Computed values

* YScAlN3 (P3m1): DFT-PBE average volume per atom 11.6 Å3/atom
* SnSi3 (P-4m2): DFT-PBEsol (remark: doubtful: the gap is so narrow that the bands may be crossed or inverted) calculated E_g (direct) 0.412 eV
* TiTa5C6 (P-3m1): DFT-r2SCAN N(E) within ~0.4 eV of E_F 0.296 states/eV per atom
* VCuBr2F (P2/m), at 2.5 GPa: DFT-PBEsol average volume per atom 18.7 Å3/atom
* TiSi3O8 (R3m), +2.25% shear strain between [0001] and [1-100]: DFT (LDA) (remark: doubtful: the differences between the cells may be largely numerical noise or rounding) hole eff. mass (directional harmonic avg.) 1.450 mₑ
* ordered Ge0.5Sn0.5C (P-6m2): rev-vdW-DF2 formation enthalpy 1.20 eV per atom
* ordered InP0.5As0.25Sb0.25 (R3m): r²SCAN+D3(BJ)-ATM+SOC average volume per atom 28.3 Å3/atom
* Fe7Ni (Im-3m), +1.6% biaxial strain in the (111) plane: EAM (force field) energy relative to the unstrained structure 7.537 meV per atom, average in-plane normal stress (+ tensile, − compressive) 6.370 GPa